DFT results

- AgCu₂Al₃ (space group C2, no. 5), (100) slab, 6.8 Å film: DFT (PBEsol) (remark: doubtful) average DOS within approximately ±0.2 eV of the Fermi level 0.375 states/eV per atom
- NiAl, (110) surface slab, about 8 Å thick, with Pt for the outermost Al: DFT (PBEsol) average DOS within approximately ±0.2 eV of the Fermi level 0.776 states/eV per atom
- NaMoO₂ (space group R-3m, no. 166), (11-20) slab, 4.2 Å film: r2SCAN meta-GGA average DOS within approximately ±0.2 eV of the Fermi level 0.536 states/eV per atom
- TiZnTe4 (space group P2/m), (100) surface, 11.8 Å film: DFT (PBEsol) average DOS within approximately ±0.2 eV of the Fermi level 0.540 states/eV per atom
- ZrGe, (10-10) surface slab, about 10 Å thick: rev-vdW-DF2 (remark: doubtful) average DOS within approximately ±0.2 eV of the Fermi level 0.298 states/eV per atom
- IrPtSi₂ (space group Pmc2₁, no. 26): rev-vdW-DF2 average DOS within approximately ±0.2 eV of the Fermi level 0.146 states/eV per atom
- Ti₂PtNiSi₂ (space group Pmn2₁, no. 31), (100) slab, 5.6 Å film: r2SCAN+rVV10 average DOS within approximately ±0.2 eV of the Fermi level 0.884 states/eV per atom
- β-SrSi₂ (space group I4₁/amd, no. 141), (110) slab, 7.9 Å film: PBE+D4 average DOS within approximately ±0.2 eV of the Fermi level 0.489 states/eV per atom
- CoFe (space group Pm-3m, no. 221): DFT (PBEsol) (remark: doubtful) average DOS within approximately ±0.2 eV of the Fermi level 0.753 states/eV per atom, mean Fermi velocity ⟨vF⟩ 3.319 10⁵ m/s
- TiNbO₄ (space group Cmmm, no. 65): DFT-LDA average DOS within approximately ±0.2 eV of the Fermi level 0.564 states/eV per atom
- Ca₂SnGe (space group Amm2, no. 38), (010) slab, 9.4 Å film: optB88-vdW average DOS within approximately ±0.2 eV of the Fermi level 0.611 states/eV per atom
- PdNiGe₂ (space group Pmn2₁, no. 31), (100) slab, 7.0 Å film: RPBE average DOS within approximately ±0.2 eV of the Fermi level 0.464 states/eV per atom
- FeCo₃ (space group C2/c, no. 15), (001) slab, 6.1 Å film: AM05 average DOS within approximately ±0.2 eV of the Fermi level 1.015 states/eV per atom, spin polarisation near the Fermi level -48.04 %, highest spin magnetic moment among all atomic sites 2.697 μ_B
- rock-salt TaC (space group Fm-3m): DFT (PBEsol) average DOS within approximately ±0.2 eV of the Fermi level 0.321 states/eV per atom, mean Fermi velocity ⟨vF⟩ 9.427 10⁵ m/s
- Re2AlB2 (space group Cmmm), (110) surface, 8.8 Å film: DFT-LDA average DOS within approximately ±0.2 eV of the Fermi level 0.579 states/eV per atom
- Fe₂Ni (space group Cmme, no. 67): DFT-LDA average DOS within approximately ±0.2 eV of the Fermi level 1.156 states/eV per atom, spin polarisation near the Fermi level 3.82 %, highest spin magnetic moment among all atomic sites 2.237 μ_B